We ran HSE06 + transition-state theory with a kT/h prefactor on an interface-adjacent O vacancy in the Al2O3/In0.5Ga0.5As(001) heterostructure with a cation-terminated In0.5Ga0.5As surface (2.0 Å into the amorphous Al2O3 from interface 1, the upper cation-terminated (001) face of In0.5Ga0.5As against Al2O3, total charge 0, reaction: the O vacancy + H2 → 2 H on its cations) (remark: one path at one site in one model; not checked against measurements) and found that its common logarithm of the forward rate coefficient in s⁻¹, with zero-point correction, at 125 °C is 3.9, its common logarithm of the forward rate coefficient in s⁻¹, with zero-point correction, at 400 °C is 7.8, its log10 k_−1 (k_−1 in s⁻¹, reverse step, ZPE-corrected) at 125 °C is -9.3 and its log10 k_−1 (k_−1 in s⁻¹, reverse step, ZPE-corrected) at 400 °C is 0.0. When a regular Si-O bond near the interface of HfO2/SiO2 on Si0.75Ge0.25(001) strained to Si (1.7 Å into the amorphous SiO2 from interface 1, the upper (001) face of Si0.75Ge0.25 against SiO2, total charge 0, reaction: among the atoms of Si-O + H2O, a step that breaks Hf-O and O-H and forms O-H and Si-O) is calculated with r2SCAN + transition-state theory with a kT/h prefactor (remark: one path at one site in one model; a more direct path may be much lower; an end point may not be fully relaxed; not checked against measurements), the common logarithm of the forward rate coefficient in s⁻¹, with zero-point correction, at 125 °C is -24.1, the common logarithm of the forward rate coefficient in s⁻¹, with zero-point correction, at 400 °C is -8.8, the log10 k_−1 (k_−1 in s⁻¹, reverse step, ZPE-corrected) at 125 °C is 5.8 and the log10 k_−1 (k_−1 in s⁻¹, reverse step, ZPE-corrected) at 400 °C is 9.0. We ran r2SCAN + transition-state theory with a kT/h prefactor on an interfacial Ge dangling bond (Si₂Ge back-bonds) at SiO2 on unstrained Si0.5Ge0.5(001) (0.9 Å into the Si0.5Ge0.5 from interface 1, total charge 0, reaction: Ge-H → H in one of that atom's back bonds) (remark: one path at one site in one model; the same calculation in HSE06 missed its lab check) and found that its common logarithm of the forward rate coefficient in s⁻¹, with zero-point correction, at 125 °C is -6.4 and its common logarithm of the forward rate coefficient in s⁻¹, with zero-point correction, at 400 °C is 1.7. We ran HSE06 + transition-state theory with a kT/h prefactor on an O vacancy in the interface region of GeO2 on Ge(001), model 2 (1.5 Å into the Ge from interface 1, total charge 0, reaction: Ge-Ge + H2 → Ge-H + H-Ge) (remark: one path at one site in one model; not checked against measurements) and found that its common logarithm of the forward rate coefficient in s⁻¹, with zero-point correction, at 125 °C is -19.2 and its common logarithm of the forward rate coefficient in s⁻¹, with zero-point correction, at 400 °C is -5.9. When a Si dangling bond (backed by two Si and one Ge, a centre of the Pb family) near the interface of SiO2 on fully strained Si0.75Ge0.25(001) (a_∥ = a_Si) (0.9 Å into the Si0.75Ge0.25 from interface 1, total charge +1, reaction: Si-H → H in one of that atom's back bonds) is calculated with HISS + transition-state theory with a kT/h prefactor (remark: one path at one site in one model; a carrier stays in the bands, so the reacting atoms have another charge; the same calculation in HSE06 missed its lab check), the common logarithm of the forward rate coefficient in s⁻¹, with zero-point correction, at 125 °C is -10.2 and the common logarithm of the forward rate coefficient in s⁻¹, with zero-point correction, at 400 °C is -0.6. When a Si dangling bond (backed by two Si and one O) near the interface of HfO2/SiO2 on Si(001) (model 2) (0.5 Å into the Si from interface 1, the upper (001) face of Si against SiO2, total charge 0, reaction: Si• + HF → Si-F + H) is calculated with RPBE + transition-state theory with a kT/h prefactor (remark: one path at one site in one model; the released atom ends up bonded, not free; the reactants have a lower arrangement; not checked against measurements), the common logarithm of the forward rate coefficient in s⁻¹, with zero-point correction, at 125 °C is 2.6 and the common logarithm of the forward rate coefficient in s⁻¹, with zero-point correction, at 400 °C is 7.1.